| Crystal | Space group | Theory | Result | experiment |
|---|---|---|---|---|
| olivine-type Ca2GeS4 | - | r2SCAN+rVV10 | crystal density 2.67 g/cm^3; E_compound − E_competing phases -21 meV per atom; cohesive energy per atom 4.57 eV/atom | density 2.66 g/cm³ (orthorhombic, calculated from X-ray cell) |
| KBaBO3 | #12 | r2SCAN | crystal density 4.22 g/cm^3; E_compound − E_competing phases -10 meV per atom; cohesive energy per atom 5.62 eV/atom | - |
| NiZn5 | #189 | r2SCAN+rVV10 | crystal density 8.30 g/cm^3; E_compound − E_competing phases 57 meV per atom; cohesive energy per atom 2.34 eV/atom; density of states at the Fermi energy 0.30 per eV per atom | - |
| Ag2TiIn | #225 | r2SCAN | crystal density 8.68 g/cm^3; E_compound − E_competing phases 109 meV per atom; cohesive energy per atom 3.23 eV/atom; density of states at the Fermi energy 0.39 per eV per atom | - |
| Nb4SiC2 | Cmcm | r2SCAN | crystal density 7.37 g/cm^3; E_compound − E_competing phases 51 meV per atom; cohesive energy per atom 7.17 eV/atom; density of states at the Fermi energy 0.36 per eV per atom | - |
| BaCdGeTe4 | #40 | r2SCAN+rVV10 | crystal density 5.41 g/cm^3; E_compound − E_competing phases 19 meV per atom; cohesive energy per atom 3.31 eV/atom | - |
| SrAcCrO4 | #107 | r2SCAN | crystal density 7.39 g/cm^3; E_compound − E_competing phases -6 meV per atom; cohesive energy per atom 6.00 eV/atom | - |
| SrW2O6 | Pnma | HSE06 | crystal density 7.72 g/cm^3; E_compound − E_competing phases 99 meV per atom | - |
| In4Sb3As | I-42m | r2SCAN+rVV10 | crystal density 5.67 g/cm^3; E_compound − E_competing phases 8 meV per atom; cohesive energy per atom 2.99 eV/atom; density of states at the Fermi energy 0.00 per eV per atom | - |
| HfGa2-type TiAl2 | - | r2SCAN | crystal density 3.59 g/cm^3; E_compound − E_competing phases -20 meV per atom; cohesive energy per atom 4.43 eV/atom; density of states at the Fermi energy 0.33 per eV per atom | density 3.512 g/cm³ (X-ray density) |
| ScAg2In4 | #139 | r2SCAN | crystal density 7.75 g/cm^3; E_compound − E_competing phases 183 meV per atom; cohesive energy per atom 2.84 eV/atom; density of states at the Fermi energy 0.46 per eV per atom | - |
| CaRh2O4 | #62 | r2SCAN+rVV10 | crystal density 6.86 g/cm^3; cohesive energy per atom 5.31 eV/atom | - |
| Ba2Cu7(AsO4)6 | P-1 | r2SCAN+U | crystal density 5.13 g/cm^3; E_compound − E_competing phases -3 meV per atom | - |
| Y5Co2Au | #140 | r2SCAN | crystal density 6.60 g/cm^3; E_compound − E_competing phases 36 meV per atom; cohesive energy per atom 4.47 eV/atom; density of states at the Fermi energy 0.83 per eV per atom | - |
| BaSrLuBiO6 | F-43m | r2SCAN | crystal density 7.69 g/cm^3; E_compound − E_competing phases 43 meV per atom; cohesive energy per atom 5.38 eV/atom | - |
| CaPo | Fm-3m | r2SCAN+rVV10 | crystal density 6.02 g/cm^3; E_compound − E_competing phases -429 meV per atom; cohesive energy per atom 3.96 eV/atom | density 6.04 g/cm³ (halite type) |